## monoclinic (P21/c) HfO2 with La on 3.12% of the cation sites, Sc on 3.12% of the cation sites and compensating vacancies on 1.56% of the O sites, stress-free, one quasi-random Hf30LaScO63 cell
HSE06 results
remark: not checked against measurements
calculated band-gap energy (counting any defect levels): 5.16 eV

## (Sc + V)-doped rutile TiO₂ (8-f.u. cell, Ti sites substituted with 1 Sc and 1 V), lowest in energy of the arrangements tried, cell shape and volume relaxed, space group P1
HSE06 on r²SCAN+rVV10 geometries results
remark: not checked against measurements
calculated band-gap energy: 3.16 eV

## P42/nmc-phase ZrO₂ whose cation sites are 12.5% V and whose anion sites are 6.25% N, fully relaxed, single Zr₂₈V₄O₆₀N₄ SQS
LDA results
remark: not checked against measurements; the tetragonal cell is distorted, and is tetragonal only on average
calculated band-gap energy (counting any defect levels): 2.08 eV

## Hf₀.₅Zr₀.₅O₂:(Al,F) in the polar Pca2₁ phase, 3.12% cation-site Al and 1.56% anion-site F, zero stress, single Zr₁₆Hf₁₅AlO₆₃F SQS, lowest-energy unconstrained switching path found, 32 f.u. reversed
HSE06 on r²SCAN+rVV10 geometries results
calculated band-gap energy (at the transition state): 5.93 eV

## La-doped wurtzite AlN with La on 16.7% of cation sites, filling adjacent (0001) planes one after another, relaxed lattice, Al₄₀La₈N₄₈ simulation cell
HSE06 on r²SCAN+rVV10 geometries results
remark: this method missed its lab check
calculated band-gap energy (counting any defect levels): 2.70 eV

## HfO₂ (Pbcn, SG 60), pinned to the (101) surface mesh of the polar phase at +1% biaxial strain, own lowest-energy film orientation
HSE06 on r²SCAN+rVV10 geometries results
remark: not checked against measurements
calculated band-gap energy: 6.41 eV

## antipolar orthorhombic (Pbca) ZrO₂ doped with 6.25 cat.% Y, charge-compensated by oxygen vacancies on 1.56% of the O sites, 0% biaxial strain relative to the polar phase's (001) plane, lowest-energy orientation for this phase, one Zr₃₀Y₂O₆₃ SQS cell
HSE06 on r²SCAN+rVV10 geometries results
remark: not checked against measurements
calculated band-gap energy (counting any defect levels): 4.93 eV

## Nd-substituted wurtzite GaN (4.17% cation-site substitution), fully relaxed, single Ga₄₆Nd₂N₄₈ SQS
r²SCAN+rVV10 results
remark: the same calculation in HSE06 missed its lab check; 4f levels left out
calculated band-gap energy (counting any defect levels): 2.34 eV

## wurtzite-structure GaN containing 12.5 at.% zinc and 4.17 at.% molybdenum relative to total cations, fully relaxed, single Ga₄₀Zn₆Mo₂N₄₈ SQS
HSE06 results
remark: this method missed its lab check
calculated band-gap energy (counting any defect levels): 1.72 eV

## La-doped tetragonal (P42/nmc) Hf₀.₅Zr₀.₅O₂ with La on 6.25% of cation sites and compensating vacancies on 1.56% of O sites, -3% biaxial strain relative to the polar phase's (111) plane, lowest-energy orientation for this phase, one Hf₁₅Zr₁₅La₂O₆₃ SQS cell
r²SCAN+rVV10 results
remark: not checked against measurements; the tetragonal cell is distorted, and is tetragonal only on average
calculated band-gap energy (counting any defect levels): 4.37 eV

## layered hexagonal (held flat) GaN with Zn on 12.5% of the cation sites and Ti on 12.5% of the cation sites, stress-free, one quasi-random Ga36Zn6Ti6N48 cell
PBEsol results
remark: the same calculation in HSE06 missed its lab check
calculated band-gap energy (counting any defect levels): 1.13 eV

## R-type WSe₂ homobilayer with AbA BcB stacking, at 1 GPa vertical pressure, sites listed from the bottom up, capitals for anions
HSE06 on r²SCAN+rVV10 geometries results
remark: not checked against measurements
calculated band-gap energy: 1.83 eV

## tetragonal (P42/nmc) ZrO2 with uncompensated vacancies on 3.12% of the O sites, clamped to the polar phase's (001) plane at +2% biaxial strain, in its own lowest orientation, Zr32O62 cell
LDA results
remark: not checked against measurements
calculated band-gap energy (counting any defect levels): 1.01 eV

## wurtzite-structure AlN containing 25 at.% magnesium and 12.5 at.% tantalum relative to total cations, fully relaxed, one Al₃₀Mg₁₂Ta₆N₄₈ SQS, uniform switching through the layered hexagonal (P6_3/mmc) structure
HSE06 on r²SCAN+rVV10 geometries results
calculated band-gap energy (at the transition state): 2.42 eV

## polar o-ZrO₂ with 3.12% of the cations replaced by Mg and 1.56% of the O sites left vacant as compensation, +2% biaxial strain relative to the polar phase's (111) plane, lowest-energy orientation for this phase, one Zr₃₁MgO₆₃ SQS cell
r²SCAN+rVV10 results
remark: not checked against measurements
calculated band-gap energy (counting any defect levels): 4.01 eV

## In-substituted wurtzite GaN (33.3% cation-site substitution), (0001) epitaxial film, 0% biaxial strain, alloy modeled by one Ga₃₂In₁₆N₄₈ SQS, polarization reversal of 48 formula units along the lowest path found without constraints
HSE06 on r²SCAN+rVV10 geometries results
calculated band-gap energy (at the transition state): 2.13 eV